PBEsol on HSE06 geometries predicts that Ag on Hf's site in HfZrO4 (Pc) (polar orthorhombic phase, Hf and Zr in alternate (001) planes, charge -2, spin 1/2, about C1 symmetry, nucleus: Zr with 7 O at 2.05 to 2.24 Å, 3.44 Å from the atom with the most spin) (remark: hardly checked against measurements for such a metal; the isotropic part lacks core polarization) has a b(⁹¹Zr) (axial hf coupling, A∥ = a + 2b) of -0.29 MHz.

DD-r2SCAN predicts that Mg incorporated on the Al sublattice ($\mathrm{Mg_{Al}}$) in rhombohedral perovskite AlLaO$_{3}$ (net spin 2 μB at charge +1 and 1 μB at charge 0) (remark: such values missed their lab check) has a 1D effective phonon energy ħΩ, charge +1, +1/0 CCD of 28 meV, a relaxation energy in charge state 0, from the equilibrium geometry of charge state +1 of 1.42 eV, an electron–phonon coupling strength (Huang–Rhys factor) in charge state 0, from the geometry of charge state +1 of 36, a 1D effective phonon energy ħΩ, charge 0, +1/0 CCD of 34 meV and an emission FWHM at 0 K for electron capture in charge state +1 of 0.63 eV.

G0W0@ωB97X-D3(BJ)//ωB97X-D3(BJ) predicts that gaseous Pt(C2Me2)(CO)2 (name: (2-butyne)dicarbonylplatinum) (remark: not checked against measurements) has a binding energy of the occupied level numbered 7 from the HOMO, degenerate sets counted once of 14.5 eV, a binding energy of the occupied level numbered 8 from the HOMO, degenerate sets counted once of 14.8 eV, a binding energy of the occupied level numbered 9 from the HOMO, degenerate sets counted once of 14.9 eV, a binding energy of the occupied level numbered 10 from the HOMO, degenerate sets counted once of 14.9 eV, a binding energy of the occupied level numbered 11 from the HOMO, degenerate sets counted once of 15.9 eV and a binding energy of the occupied level numbered 12 from the HOMO, degenerate sets counted once of 16.0 eV.

r2SCAN-D4/SMD//B3LYP-D4 with no outer waters predicts that the aqueous conversion of [Ce(C3H2O4)2(OH)(H2O)2]²⁻ (distorted pentagonal bipyramidal, doublet, ligand bound by 4 carboxyl O) to [Ce(C3H2O4)2(OH)(H2O)]²⁻ (octahedral, doublet, ligand bound by 4 carboxyl O) (balanced by liquid water; ligand, in any protonation state: malonate) (remark: not checked against measurements; Ce's f orbital was held fixed, which can move it by several kJ/mol) has a standard free energy change ΔG° at 25 °C of -2.0 kJ/mol.

hybrid DFT (HSE06) predicts that a Hf–C defect pair ($\mathrm{Hf_{Al}}$–$\mathrm{C_{N}}$) in 2H-AlN (charge -1, spin 1/2, about Cs symmetry, nucleus: Al with 4 N at 1.85 to 1.90 Å, 3.2 Å from the atom with the most spin, mean of 2 alike) (remark: the isotropic part lacks core polarization) has a ²⁷Al Fermi contact coupling A$_{iso}$ of 22.1 MHz and a b(²⁷Al) = (A$_{∥}$ − A$_{iso}$)/2 of 1.12 MHz.

DFT (r2SCAN) predicts that Zr on Hf's site next to interstitial N in monoclinic HfO2 (P21/c) (charge +1) (remark: such values missed their lab check) has an oxygen 1s initial-state chemical shift in binding energy, referenced to the perfect lattice, for the atom with the 2nd highest value among 3 distinct kinds lying 3.1 Å from the centre of the defect of 0.22 eV, an initial-state O 1s core-level binding-energy shift relative to the perfect crystal (single atom 3.1 Å from the defect center, highest value among 3 inequivalent sites at that distance) of 0.29 eV, an O 1s E$_{B}$(defective) − E$_{B}$(pristine) in the initial-state picture for an atom 3.5 Å from the defect centre of 0.28 eV, an O 1s E$_{B}$(defective) − E$_{B}$(pristine) in the initial-state picture for an atom 3.7 Å from the defect centre of 0.10 eV and an O 1s E$_{B}$(defective) − E$_{B}$(pristine) in the initial-state picture for an atom 5.3 Å from the defect centre of 0.36 eV.

DFT (r2SCAN) predicts that F at the (11$\bar{2}$2)[1$\bar{1}$00] symmetric tilt grain boundary in hcp Ru (substituting for Ru, 1.06 solute atoms per nm²) has a d$_{min}$(F-Ru) of 2.10 Å, a Bader charge of the F solute of -0.70 e and an additional expansion perpendicular to the boundary plane vs. the clean boundary of -0.01 Å.

binary-encounter-Bethe (BEB) theory on Hartree-Fock orbitals with an ωB97M-V threshold predicts that gaseous Ni(CO)2(NMe3) (name: dicarbonyl(trimethylamine)nickel) (remark: not checked against measurements; its ionization threshold is unsure) has an electron-impact ionisation rate coefficient for Maxwellian electrons at kT = 2 eV of 6e-16 m³/s, an electron-impact ionisation rate coefficient for Maxwellian electrons at kT = 3 eV of 3.4e-15 m³/s and an electron-impact ionisation rate coefficient for Maxwellian electrons at kT = 5 eV of 2e-14 m³/s.

PBE0-D3(BJ) on r2SCAN+rVV10 geometries predicts that the reaction Si-O + H2 → Si-H + H-O of one molecule with one Si-O bond in vitreous Si$_{4}$O$_{5}$N$_{2}$ (at one 1.65 Å bond picked as typical, with the attacked Si bonded to 2 O and 2 N, and the leaving O to 2 Si at an angle of 139° to the bond) (remark: a learned potential made the glass) has a theoretical band gap E$_{g}$ at Γ of the pristine host (no molecule present) of 6.73 eV, a theoretical supercell band gap at Γ with the unreacted molecule nearby of 6.79 eV and a theoretical product-state energy gap of the cell at the Gamma point of 6.58 eV.

HSE06-D3//r2SCAN+rVV10 predicts that ClF$_{3}$ on freestanding 1L-WSe$_{2}$ (coverage 0.66 per nm², intact) (remark: not checked against measurements) has an electronic adsorption energy ΔE$_{ads}$, exothermic negative of -0.36 eV.

DD-PBE0 gives H interstitial in amorphous In-Sn-O (In:Sn = 1:1) (mean over sites) (remark: a learned potential made the glass; not checked against measurements; leaves out levels buried in the valence band, so may be too shallow; some of its traps are shallow in r2SCAN, and may ionise in a larger cell) an ε$_{KS}$ − ε$_{CBM}$ for the occupied defect state, charge -1, hydroxyl with two trapped electrons beside it of -1.26 eV.

HISS gives a Ge dangling bond (backed by three Ge) with added OH near the HfO$_{2}$/Ge(001) interface (0.6 Å into the Ge from interface 2, the lower (001) face of Ge against HfO2) (remark: one site in one model; the site was built around H, so may be tight; a lower structure may be missing; the passivant also bonds to other atoms; not checked against measurements) an E$_{B}$ vs. free OH radical, positive if bound, constant charge -1 of 2.67 eV.